Computed values

We ran DFT (PBE) on a (11-20)-oriented surface of trigonal TiSiC2 in P3m1 (6.4 Å thick film) and found that its ionization energy is 4.29 eV.

When a sheet of triclinic Re3Se4Cl in P-1 (1-layer) is calculated with DFT (LDA) (remark: doubtful: it includes the strain energy of another functional's geometry), the formation energy is -0.39 eV/atom.

We ran DFT (PBE) on a neutral S vacancy in TiS in P63/mmc (36-atom cell, S-rich) (remark: doubtful: it includes the strain energy of another functional's geometry) and found that its E_form is 3.99 eV.

When Au (gold) is calculated with DFT (r2SCAN), the computed Eg is 0.00 eV. When it is measured, the band gap is 0 eV (a metal, no gap).

When Sr2TiSnO6 in Fm-3m is calculated with PET-MAD-S 1.6 (machine-learned potential), the max. Γ phonon freq. (computed cell) is 831.6 cm⁻¹.

When a (010)-oriented surface of monoclinic MgSn2O3 in P21/m (8.0 Å thick film) is calculated with DFT (PBE), the surface energy σ is 0.48 J m⁻².

We ran DFT (r2SCAN) on the Al_i^{0} defect in rhombohedral InAlS3 in R3c (cell size N_atoms = 30) and found that its computed largest Eg near the Fermi energy is 0.564 eV and its computed HOMO-LUMO energy gap ΔEHL is 0.000 eV.

When Al6PAs2Sb3 in Pm is calculated with DFT (PBE), the formation energy is -0.31 eV/atom.

We ran DFT (PBEsol) on a (010)-oriented surface of orthorhombic CoFe in Cmmm (6.0 Å thick film) and found that its electron work function is 5.00 eV.

When a (10-10)-oriented surface of trigonal AgCu2 in P-3m1 (11.7 Å thick film) is calculated with DFT (PBEsol), the surface energy σ is 1.28 J m⁻².

When the V_Al^{0} defect (site 2 of 3) in rhombohedral ScAl3O6 in R3 (relative to the pure elements, supercell of 40 atoms) is calculated with MACE-MPA-0 (machine-learned potential), the E_form is 10.98 eV.

We ran DFT (r2SCAN) on the (100) surface of Si3CSn2 in Imm2 (11.2 Å film) and found that its CBM depth below vacuum is 4.60 eV.

We ran rev-vdW-DF2 on the V_Te^{0} defect (next to 3 Nb) in hexagonal NbWTe4 in P-6m2 (cell size N_atoms = 24) and found that its average outward displacement of the defect's nearest neighbors is 0.260 Å and its maximum atomic displacement in the host lattice is 0.433 Å.

We ran HSEsol on the (11-20) surface of SnSi5 in P3m1 (6.0 Å film, hydrogen-capped) and found that its CBM depth below vacuum is 3.21 eV.

When a (11-20)-oriented surface of hexagonal MnNiAl in P63/mmc (8.3 Å thick film) is calculated with DFT (LDA), the electron work function is 4.76 eV.

When the (10-10) surface of AuCuSb2 in P-3m1 (11.1 Å film) is calculated with DFT (r2SCAN), the density of states N(E) averaged over approximately EF ± 0.2 eV is 0.279 states/eV per atom.

We ran r2SCAN+D4 on a (110)-oriented surface of orthorhombic In2NP in Pmc21 (6.6 Å thick film) and found that its ionization energy is 5.49 eV.

When tetragonal VCoNiSi6 in I4mm is calculated with DFT (PBE), the density of states N(E) averaged over approximately EF ± 0.2 eV is 0.319 states/eV per atom.

When Sn substituting for P in BaCd2P2 in P-3m1 (1 in 12) is calculated with SevenNet-l3i5 (machine-learned potential), the substitution energy E_sub is 1.10 eV.

We ran r2SCANh on tetragonal barium titanate and found that its computed largest Eg near the Fermi energy is 3.028 eV and its computed HOMO-LUMO energy gap ΔEHL is 3.028 eV. Measurements on it find a band gap of 3.2 eV (tetragonal).

We ran DFT (PBEsol) on a (010)-oriented surface of orthorhombic CdAs in Pbca (7.8 Å thick film) and found that its ionization energy is 4.63 eV.

We ran DFT (PBEsol) on monoclinic Ta3Nb4VN8 in Cm and found that its volume per atom is 10.4 Å^3/atom.

We ran MACE-MPA-0+D3(BJ) (machine-learned potential) on the V_O^{0} defect (site 2 of 4) in monoclinic LaScSi2O7 in C2 (relative to the pure elements, supercell of 33 atoms) and found that its E_form is 6.46 eV.

We ran DFT (LDA) on hexagonal NiCu in P-6m2 (remark: doubtful: it includes the strain energy of another functional's geometry) and found that its formation energy is 0.04 eV/atom.

When the V_Sb^{0} defect (next to 1 Al and 3 Ga) in rhombohedral GaAlSb2 in R3m (relative to the pure elements, supercell of 28 atoms) is calculated with SevenNet-0 (machine-learned potential), the E_form is 2.07 eV.

When a (110)-oriented surface of orthorhombic GeSiO4 in C2221 (5.0 Å thick film) is calculated with DFT (PBEsol), the average nearest-neighbor distance ⟨dNN⟩ is 1.662 Å, the height difference between the highest and lowest nuclei in the film is 2.353 Å and the minimum interatomic distance is 1.628 Å.

We ran r2SCAN+D3(BJ) on the As_Se defect (site 2 of 2) in trigonal In4TeSe2S in P3m1 (1 in every 8 substituted) (remark: doubtful: the moment doesn't fit the electron count, so bands are partly filled on this k-mesh) and found that its computed largest Eg near the Fermi energy is 0.228 eV and its computed HOMO-LUMO energy gap ΔEHL is 0.000 eV.

When a neutral C interstitial in Mo3TlTe3 in P63/m (28-atom cell) is calculated with LAK, the computed HOMO-LUMO energy gap ΔEHL is 0.000 eV.

When a (11-20)-oriented surface of hexagonal HfVN2 in P-6m2 (8.9 Å thick film) is calculated with DFT (LDA) (remark: doubtful: it includes the strain energy of another functional's geometry), the surface energy σ is 2.00 J m⁻².

We ran DFT (PBE) on a (110)-oriented surface of bcc iron (8.0 Å thick film) and found that its surface energy σ is 2.45 J m⁻². Experiment gives Fe (Im-3m) a mean surface energy of 1.95 J/m² (in ultra high vacuum or helium).

When a (110)-oriented surface of tetragonal NbP (niobium phosphide) in I41md (3.5 Å thick film) is calculated with revPBE (remark: doubtful: it includes the strain energy of another functional's geometry), the surface energy σ is 1.93 J m⁻².

We ran revPBE on a (0001)-oriented surface of rh-indium oxide (9.8 Å thick film) and found that its CBM depth below vacuum is 4.61 eV. As measured, In2O3 (Ia-3) has an electron affinity of 4.5 eV.